Computed values

compound & symmetry & system & functional & remark & result \\
\hline
(110)-oriented SnAuSb2 surface & I-42d & film thickness 4.5 Å & PBEsol & - & DOS near EF (about ±0.2 eV) 0.776 states/eV per atom \\
Al2CoMn2B2 & Cmmm & - & HSE12s & doubtful: the run may have ended in a false, metastable or unconverged electronic or spin state & DOS near EF (about ±0.2 eV) 0.242 states/eV per atom; spin polarisation near the Fermi level -40.90 %; maximum site-projected spin moment 1.378 μB \\
thiogallate-type Al2CdS4 & - & Si replacing Al (site 2 of 2), site fraction 1/10 & PBEsol & - & energy of substitution 2.82 eV \\
ordered Sn0.5GeSi1.5N4 & Imm2 & neutral N vacancy (next to 2 Ge and 2 Si), 28 atoms per supercell & r2SCAN+rVV10 & doubtful & net spin magnetization integrated over the cell 0.417 μB; maximum site-projected spin moment 0.057 μB \\
CaP4 & P21/c & neutral P vacancy (4-fold site), 30-atom cell, Ca-rich growth conditions & r2SCAN & - & defect formation energy 0.88 eV \\
(110)-oriented Al5PtCo4 surface & P4/mmm & film thickness 4.0 Å & r2SCAN & doubtful & work function φ 4.67 eV \\
Mo3S3I & R-3 & neutral S self-interstitial, 28-atom supercell, elemental reference states & MACE-MPA-0 (machine-learned potential) & - & defect formation energy 1.14 eV \\
YPS & Pnma & Sr replacing Y (site 2 of 2), site fraction 1/16 & HSE06 & doubtful & net spin magnetization integrated over the cell 0.500 μB; maximum site-projected spin moment 0.043 μB \\